Computed values

Calculations on Zr3Si3N8 (P-6) with PET-OMAD-S (machine-learned potential) yield a Voigt–Reuss–Hill shear modulus of 29.12 GPa, a Hill Young's modulus EH of 80.63 GPa, an elastic constant C11 of 139.6 GPa, an elastic constant C12 of 118.8 GPa, an elastic constant C13 of 60.77 GPa and an elastic constant C33 of 306.6 GPa.